Formula, Space group, Case, Functional, Atomic volume [Å³/atom]
TiPtS4, "C2/m, no. 12", at a pressure of 3 GPa, PBE+D3(BJ), 18
RhCu2, "I4/mmm, no. 139", -, DFT (PBE), 13